K3PS4 [Pnma]; r2SCAN; largest eigenvalue of κ_lat (r2SCAN, phonon BTE, T = 300 K): 0.60 W m⁻¹ K⁻¹
Sr2Rh7P6 [No. 113], (100) slab; r2SCAN; workfunction: 4.1 eV
Hg8Bi [No. 2], (010) slab; r2SCAN+rVV10; specific surface energy: 0.5 J m-2
HoAgGa [C2/m]; r2SCAN; rigidity modulus: 43 GPa; elastic modulus (E): 112 GPa
Bi6ZrO12 [No. 148], (21-31) slab; r2SCAN+rVV10; specific surface energy: 0.5 J m-2
Sr2Mg2Cd15 [No. 166]; r2SCAN; cell volume per atom: 23 Å^3/atom
CaMg3O4 [No. 221]; r2SCAN; aa component of the lattice thermal conductivity tensor at 300 K (BTE with r2SCAN force constants): 13.44 W m⁻¹ K⁻¹; κ_lat,b (300 K, BTE, r2SCAN): 13.44 W m⁻¹ K⁻¹; c-axis phonon thermal conductivity κ_ph at T = 300 K (Boltzmann transport equation, r²SCAN meta-GGA): 13.44 W m⁻¹ K⁻¹; κ-weighted median phonon MFP (r2SCAN, BTE, 300 K): 63.3 nm; isotropic average of the lattice thermal conductivity tensor at 300 K without isotopic disorder (phonon Boltzmann equation, r2SCAN meta-GGA): 13.56 W m⁻¹ K⁻¹; proportion of heat-carrying phonon scattering due to four-phonon interactions in an r2SCAN BTE calculation at 300 K: 14.0 %
ordered Ga0.2Al0.8Sb [No. 44], (100) slab; r2SCAN; specific surface energy: 0.6 J m-2